monoclinic NiCuAg3 (Cm), P = 8 GPa / PBEsol (remark: without LO-TO splitting) / highest Γ-point phonon frequency 228 cm^-1
SnZn3SSe3 (P3m1) / r2SCAN / E_f -0.67 eV atom⁻¹
Hf3Ru3BP2 (P-62m) / PET-OMat-S (machine-learned potential) / E_f -0.99 eV atom⁻¹
YAl3O6 (R3), +1.5% uniaxial strain along [0001] / r2SCAN / ε_s 13.5
hexagonal ZnAu2Al (P6_3/mmc) / PET-OMat-S (machine-learned potential) / bulk modulus B 108 GPa
rhombohedral MoV2S6 (R-3) / r2SCAN+rVV10 / average DOS within approximately ±0.2 eV of the Fermi level 0.566 states/eV per atom
InTaO4 (Cmmm), on the lattice of GaTaO4 / HISS / computed lowest direct bandgap 5.452 eV
tetragonal In2SbSe (P4/mmm) / PET-OMAD-S (machine-learned potential) (remark: without LO-TO splitting) / highest Γ-point phonon frequency 159 cm^-1
orthorhombic ordered Mg0.75Cd0.25O (Pmmm), uniaxial [100] strain of +1.5% / r2SCAN / longest Mg bond length in the first coordination shell 2.240 Å / mean strain normal to the load axis -0.322 %
rhombohedral ordered In0.4Al0.6As0.2P0.8 (R3m) / PBEsol / atomic volume 22.8 A^3/atom
CH4 (C2/c), at 8 GPa / HSE06+D3 / longest H bond length in the first coordination shell 1.081 Å / change in cell volume -37.60 %
tetragonal ordered AuMg0.5Zn0.5 (P4/mmm) / MACE-MPA-0 (machine-learned potential) / Voigt–Reuss–Hill shear modulus 21.95 GPa / modulus of elasticity (Hill average) 61.06 GPa / stiffness matrix element C11 103.0 GPa / stiffness matrix element C12 88.49 GPa / stiffness matrix element C13 88.02 GPa / stiffness matrix element C33 104.0 GPa
zinc-blende MgSe, biaxially strained by -1.2% in the (111) plane / TM / computed lowest direct bandgap 2.971 eV [experiment: unstrained MgSe (zinc blende, F-43m): band gap 4.05 eV (300 K)]
trigonal SnZnS2 (P3m1) / r2SCAN / computed band gap E_g 1.14 eV
orthorhombic Sc2Co2MnFeGe4 (C222) / r2SCAN (remark: not the ground state) / magnetic moment per atom 0.88 μ_B/atom
In5P2As2Sb (Imm2) / AM05 (remark: doubtful: it includes the strain energy of another functional's geometry) / E_f -0.17 eV atom⁻¹
rhombohedral Zr2CO (R-3m) / PBEsol / average DOS within approximately ±0.2 eV of the Fermi level 0.296 states/eV per atom / average Fermi velocity 6.702 10⁵ m/s / Voigt–Reuss–Hill shear modulus 121.6 GPa / modulus of elasticity (Hill average) 307.1 GPa / stiffness matrix element C11 390.4 GPa / stiffness matrix element C12 133.5 GPa
rhombohedral Mo2Mn3Si (R-3m) / SevenNet-l3i5 (machine-learned potential) / stiffness matrix element C44 78.90 GPa / Poisson's ratio (Voigt–Reuss–Hill average) 0.342 / polycrystalline longitudinal sound velocity 5.849 km s⁻¹ / polycrystalline shear wave velocity 2.869 km s⁻¹ / θ_D^el 411.5 K
rhombohedral Ta2ZrWC3 (R3m), fixed Ta2NbWC3 cell / PBEsol / average DOS within approximately ±0.2 eV of the Fermi level 0.443 states/eV per atom
xenotime-type LuPO4, uniaxial [001] strain of +3% / HSE06 / computed band gap E_g 7.84 eV [experiment: unstrained LuPO4 (I41/amd): band gap 8.27 eV (approximate value)]
tetragonal Sc2InN3 (I4/mmm), biaxially strained by +0.75% in the (001) plane / GW (G0W0 from HSE06) / computed band gap E_g 1.72 eV
tetragonal SrMgZnAl2 (I-4m2) / PBEsol / ab-plane ρ × λ 15.48 10⁻¹⁶ Ω m² / ρ_0 × λ (∥ c) 11.18 10⁻¹⁶ Ω m² / Poisson's ratio (Voigt–Reuss–Hill average) 0.258 / polycrystalline longitudinal sound velocity 4.997 km s⁻¹ / polycrystalline shear wave velocity 2.852 km s⁻¹ / θ_D^el 333.6 K
α-Sn, +2.25% shear deformation between [110] and [001] / MS1 / average DOS within approximately ±0.2 eV of the Fermi level 0.065 states/eV per atom / strain energy E_s 1.766 meV per atom / shearing stress (τ) 0.635 GPa
BaSrTlTaO6 (F-43m) / MACE-MPA-0+D3(BJ) (machine-learned potential) / highest Γ-point phonon frequency of the simulation cell 780.2 cm^-1
InAl2B2N5 (Imm2), +3% uniaxial strain along [001] / MACE-MPA-0+D3(BJ) (machine-learned potential) / atomic volume 9.2 A^3/atom
H4ZnO2Br2 (C2/m) / HSE06 / computed band gap E_g 4.60 eV
SrN2 (I4/mmm) / rVV10 / ab-plane ρ × λ 15.33 10⁻¹⁶ Ω m² / ρ_0 × λ (∥ c) 7.346 10⁻¹⁶ Ω m²
tetragonal K4OBrI (I4mm) / SevenNet-l3i5 (machine-learned potential) / E_f -1.47 eV atom⁻¹
Ta3W (P2/m) / PBEsol / atomic volume 17.1 A^3/atom
trigonal InAlBP3 (P3m1) / MS2 / average electron effective mass 0.25 mₑ
Mg3HgTe4 (P-43m) / r2SCAN / mass per unit volume 4.758 g/cm3 / ⟨d_NN⟩ 2.804 Å / a-axis length 6.492 Å / mean bond length at the Hg site for 4-fold coordination 2.855 Å / mean bond length at the Mg site for 4-fold coordination 2.797 Å
tetragonal MgSm2Y (P4mm) / PET-OMat-S (machine-learned potential) / E_f -0.04 eV atom⁻¹